β-Si3N4(0001) with 6.0 NH2/nm² and 6.0 NH/nm², band of the antisymmetric Mo-F stretch of F bonded to Mo (mixed with the torsion of NH2 bonded to Si; one mode per cell) at the reacting site after the step N-MoF5* + NH3 → N-MoF4(NH2)* + HF (earlier: MoF6 binds at N-H and loses F as HF; one surface proton had also moved), 1.5 nm² surface cell
functional: r2SCAN+rVV10
remark: the product may have lower forms
average length of the stretching bonds: 1.974 Å
interatomic force constant along the bond axis, from the Cartesian Hessian: 10.4 eV/Å²

(101)-oriented alpha-cristobalite SiO2 with 4.9 Q3 Si-OH surface sites per nm², band of the O-H stretch of weakly hydrogen-bonded OH bonded to Si (3 modes per cell) at the reacting site after the step O-SiMe3* + Al2Me6 → O-Al2Me5* + SiMe4 (earlier: SiMe3(NMe2) binds at O-H and loses NMe2 as HNMe2), 1.6 nm² surface cell
functional: r2SCAN+rVV10
remark: the product may have lower forms
average length of the stretching bonds: 0.966 Å
interatomic force constant along the bond axis, from the Cartesian Hessian: 47.7 eV/Å²
hydrogen bond length H···C or H···O: 2.44 Å

(001) facet of monoclinic HfO2 hydroxylated to 7.6 bridging OH sites per nm², band of the antisymmetric Hf-O stretch of OH bonded to two Hf (mixed with the symmetric Hf-O stretch of OH bonded to two Hf; 2 modes per cell) at the reacting site before the step O-H* + HfCl4 → O-HfCl3* + HCl, 1.1 nm² surface cell
functional: r2SCAN+rVV10
average length of the stretching bonds: 2.151 Å
interatomic force constant along the bond axis, from the Cartesian Hessian: 5.0 eV/Å²

InGaZnO4 (amorphous, surface OH: 6.9 nm⁻²), band of the Si-O stretch of O bonded to Ga and Si (mixed with the Ga-O stretch of O bonded to Ga and Si; one mode per cell) at the reacting site before the step O-H* + O-SiMe2(NMe2)* → (O)2SiMe2* + HNMe2 (earlier: SiMe2(NMe2)2 binds at O-H and loses NMe2 as HNMe2), 1.2 nm² surface cell
functional: GGA-PBEsol
remark: one small patch, and a learned potential made the glass
average length of the stretching bonds: 1.631 Å